First-principles data

alpha-quartz O2Si in P3_221, #154, tin-for-silicon substitution complexed with a tin-for-silicon substitution, charge -1, spin 1/2, about C1 symmetry, nucleus: Sn with 4 O at 1.93 to 1.97 Å, part of the defect, 1.97 Å from the atom with the most spin
functional: hybrid DFT (HSE06)
remark: a lower, rearranged state exists; the isotropic part lacks core polarization
tin-119 hyperfine tensor eigenvalue with the smallest absolute value: -2141 MHz
A(¹¹⁹Sn) principal value (middle in magnitude): -2169 MHz
largest-magnitude ¹¹⁹Sn A-tensor principal component: -2347 MHz

clean Si0.5Ge0.5(001)(2×1), band of the umbrella of SiH3 bonded to Si (one mode per cell) at the reacting site after the step Si2H6(g) → Si2H5* + H* (at the two atoms of one dimer (bare Si and bare Si)), computational cell 2.5 nm² in area
functional: r²SCAN+rVV10
remark: the product may have lower forms
harmonic vibrational frequency: 855 cm⁻¹
harmonic band position after H → D exchange: 637 cm⁻¹

hydroxylated m-ZrO2(-111) slab with 4.5 bridge-bonded OH per nm² of surface, surface O atom (bonded to H and Zr, and to Si of the adsorbate; 0.4 Å above the adsorbate-free surface's top heavy atom) beside intact adsorbed SiF4, adsorption density 0.75 nm⁻²
functional: r²SCAN+rVV10
remark: a bond of the surface opens
O-H bond distance: 0.96 Å
O-Zr bond distance: 2.16 Å
bond length between surface O and adsorbate Si: 1.80 Å

otherwise H-passivated Si(001)-(2×1) surface, band of the antisymmetric deformation of SiH3 bonded to Si (2 modes per cell) at the reacting site after the step SiH3Cl(g) → SiH3* + Cl* (at the two atoms of one dimer (bare Si and bare Si)), computational cell 2.4 nm² in area
functional: DFT (PBEsol)
remark: the product may have lower forms
intensity-weighted centroid of the harmonic frequencies: 885 cm⁻¹

adsorbate-free Co (0001) facet, C atom (bonded to H and 2 C, and to Co of the surface; C-C 1.43 to 1.44 Å, C-surface Co 2.02 Å; one of 2 alike) of intact adsorbed PhSH, adsorption density 1.19 nm⁻²
functional: RPBE ΔSCF on r²SCAN+rVV10 geometries
remark: its lab check passed, but had no case like this; at best metastable, as a reacted form is lower
binding energy of the C 1s photoemission line (zero at the Fermi level, calibrated using one measured line): 284.37 eV

monoclinic HfO2, niobium-for-hafnium substitution complexed with a barium-for-hafnium substitution, charge -2, spin 1/2, about C1 symmetry, nucleus: Hf with 7 O at 2.05 to 2.25 Å, 3.49 Å from the atom with the most spin
functional: PBEsol on HSE06 geometries
remark: hardly checked against measurements for such a metal; the isotropic part lacks core polarization
isotropic component of the ¹⁷⁷Hf hyperfine tensor: 7.29 MHz
¹⁷⁷Hf anisotropic hyperfine parameter b (A∥ = a + 2b): 0.27 MHz

amorphous Ga-Zn oxide (Ga:Zn = 1:5), O atom (neighbours Ga at 1.81 Å (which has 4 O), Zn at 1.95 Å (4 O), Zn at 1.95 Å (4 O); 3.18 Å from the defect) at an O vacancy holding one H (charge +1; as H on metal; the missing O was bonded to 1 Ga and 3 Zn; nearest metals Zn at 1.7 Å, Zn at 2.1 Å, Zn at 2.2 Å, Ga at 3.0 Å and Zn at 3.4 Å)
functional: HSE06 ΔSCF on r²SCAN geometries
remark: not checked against measurements; a learned potential made the glass; without the cell's charged background, about 0.2 eV higher per unit of positive charge
ΔEB(O 1s) with respect to the pristine-film O average: -0.39 eV

monoclinic (P21/c) HfO2 with Mg on 6.25% of the cation sites and compensating vacancies on 3.12% of the O sites, clamped to the polar phase's (111) plane at 0% biaxial strain, in its own lowest orientation, one quasi-random Hf30Mg2O62 cell
functional: HSE06 on r²SCAN+rVV10 geometries
remark: not checked against measurements; the monoclinic phase is strongly distorted
highest occupied electronic level measured from that of the polar Pca2_1 film, with energies lined up at the anions: -0.13 eV
CBM relative to the polar Pca21 film's CBM, anion-aligned: 0.00 eV